Calculated properties

Compound & System & Method & Remark & Result \\
\hline
SiCl$_{2}$F$_{2}$* → SiCl$_{2}$F* + F* on the Si-terminated NiSi$_{2}$(111) surface & - & RPBE//rev-vdW-DF2 & DFT didn't follow the whole path; the reactant is unbound in this method, so this means little & activation barrier from the adsorbed reactant 1.20 eV \\
the reaction CH3NC(CH3)NC* → CH3CNCH3* + CN* on Al/Ni-terminated NiAl(110) & - & optB88-vdW//rev-vdW-DF2 & the same calculation in rev-vdW-DF2 missed its lab check & activation barrier from the adsorbed reactant 0.75 eV \\
reaction Al(CH3)(Cp)* → Al(Cp)* + CH3* on Al/Co-terminated CoAl(110) & - & optB88-vdW//rev-vdW-DF2 & the same calculation in rev-vdW-DF2 missed its lab check & activation barrier from the adsorbed reactant 1.11 eV \\
dissociation of adsorbed MoO$_{2}$Cl$_{2}$ into adsorbed MoOCl$_{2}$ and O on Cl-precovered Mo(110) (5.3 Cl atoms per nm²) & 1.12 nm² cell & RPBE//rev-vdW-DF2 & the layer rearranges into a higher form than its reference, and a lower one may exist; an adsorbed state may be short-lived; it may split as it lands & activation barrier from the adsorbed reactant 0.11 eV \\
the reaction CCCCC* → CCCC* + C* on Si-terminated TaSi2(10-12) & - & optB88-vdW//rev-vdW-DF2 & the same calculation in rev-vdW-DF2 missed its lab check; the surface itself rearranges & activation barrier from the adsorbed reactant 1.26 eV \\
*SiBr$_{4}$ → *SiBr$_{3}$ + *Br on t-WSi$_{2}$(112) (tetragonal phase, Si-terminated) & - & RPBE//rev-vdW-DF2 & the reactant is unbound in this method, so this means little & activation barrier from the adsorbed reactant 0.40 eV \\
elementary step CH$_{3}$N(C)CH$_{2}$* + * → CH$_{3}$NC* + CH$_{2}$* on Ir(111) & - & RPBE//rev-vdW-DF2 & the barrier may be too low, as DFT didn't follow the whole path & activation barrier from the adsorbed reactant 0.75 eV \\
the reaction Al(iPr-amd)Cl2* → AlCl2* + iPr-amd* on Al-terminated θ-CuAl2(001) & iPr-amd: N,N'-diisopropylacetamidinate & RPBE//rev-vdW-DF2 & the reactant is unbound in this method, so this means little & activation barrier from the adsorbed reactant 0.45 eV \\
*CH$_{3}$NH → *CH$_{3}$N + *H over Ru(0001) & - & RPBE//rev-vdW-DF2 & - & activation barrier from the adsorbed reactant 0.66 eV \\
the reaction C2H5* → CH3CH* + H* on Al-terminated Al3Ta(110) & - & optB88-vdW//rev-vdW-DF2 & the same calculation in rev-vdW-DF2 missed its lab check & activation barrier from the adsorbed reactant 1.68 eV \\
SiCl$_{3}$OH* → SiCl$_{3}$* + OH* on Si-terminated Mo$_{5}$Si$_{3}$(110) & - & rev-vdW-DF2 & this method missed its lab check; the saddle is mainly another motion than the bond's breaking & activation barrier from the adsorbed reactant 0.69 eV; energy of the transition state relative to the gas-phase reactant 0.20 eV \\
dissociation of adsorbed Ta(NH$_{3}$)Cl to adsorbed TaCl and NH$_{3}$ on N-terminated ε-TaN(10$\bar{1}$1) & - & RPBE//rev-vdW-DF2 & - & activation barrier from the adsorbed reactant 0.57 eV \\
the reaction SiF2I* → SiFI* + F* on Si-terminated C54-TiSi2(111) & - & RPBE//rev-vdW-DF2 & - & activation barrier from the adsorbed reactant 0.50 eV \\
*SiF$_{3}$I → *SiF$_{3}$ + *I on t-MoSi$_{2}$(112) (tetragonal phase, Si-terminated) & - & optB88-vdW//rev-vdW-DF2 & the same calculation in rev-vdW-DF2 missed its lab check & activation barrier from the adsorbed reactant 0.31 eV; energy of the transition state relative to the gas-phase reactant -0.15 eV \\
the reaction AlH(CH3)2* → Al(CH3)2* + H* on Al/Ir-terminated IrAl(110) & - & RPBE//rev-vdW-DF2 & a bond is so stretched that an adsorbate may be little more than its pieces; it probably has a faster way to split & activation barrier from the adsorbed reactant 0.31 eV \\
surface reaction Al(N(CH$_{3}$)$_{2}$)F$_{2}$(ads) → AlF$_{2}$(ads) + N(CH$_{3}$)$_{2}$(ads) on RhAl(110), Al/Rh-terminated & - & r2SCAN+rVV10//rev-vdW-DF2 & the same calculation in rev-vdW-DF2 missed its lab check & activation barrier from the adsorbed reactant 0.78 eV; energy of the transition state relative to the gas-phase reactant -1.93 eV \\
O$_{2}$* → 2 O* on Co/Si-terminated CoSi(100) & - & RPBE//rev-vdW-DF2 & it probably has a faster way to split & activation barrier from the adsorbed reactant 0.08 eV; energy of the transition state relative to the gas-phase reactant -1.60 eV \\
*CHCO → *CHC + *O over Rh(211) & - & r2SCAN+rVV10//rev-vdW-DF2 & the same calculation in rev-vdW-DF2 missed its lab check; the slab's lower magnetic state isn't used & activation barrier from the adsorbed reactant 1.48 eV \\
SiHCl$_{2}$* ⟶ SiHCl* + Cl* dissociation on the mixed Ru/Si-terminated (110) facet of RuSi (CsCl type) & - & optB88-vdW//rev-vdW-DF2 & the same calculation in rev-vdW-DF2 missed its lab check & activation barrier from the adsorbed reactant 0.79 eV \\
the reaction C2H5* → CH3* + CH2* on Ni(111) & - & r2SCAN+rVV10//rev-vdW-DF2 & the same calculation in rev-vdW-DF2 missed its lab check & activation barrier from the adsorbed reactant 1.10 eV \\
the reaction CH2C* → CHC* + H* on Si-terminated IrSi(011) (axes b < a < c) & - & optB88-vdW//rev-vdW-DF2 & the same calculation in rev-vdW-DF2 missed its lab check & activation barrier from the adsorbed reactant 1.24 eV \\
reaction Co(tmeda)Cl2* → Co(CH3N(CH2)CH2CH2N(CH3)CH3)Cl2* + H* on Si-terminated CoSi2(111) & tmeda: tetramethylethylenediamine & RPBE//rev-vdW-DF2 & - & activation barrier from the adsorbed reactant 1.21 eV; energy of the transition state relative to the gas-phase reactant 0.88 eV \\
reaction Pt(Cp)* → Pt(cyclo[CCHCHCHCH])* + H* on Si-terminated PtSi(011) (axes b < a < c) & - & optB88-vdW//rev-vdW-DF2 & the same calculation in rev-vdW-DF2 missed its lab check; the barrier may be too low, as DFT didn't follow the whole path & activation barrier from the adsorbed reactant 0.87 eV \\
Al(N(CH$_{3}$)$_{2}$)2Cl(ad) → Al(N(CH$_{3}$)$_{2}$)2(ad) + Cl(ad) on RuAl(100) (Al-terminated) & - & rev-vdW-DF2 & this method missed its lab check & activation barrier from the adsorbed reactant 0.69 eV; energy of the transition state relative to the gas-phase reactant -2.50 eV \\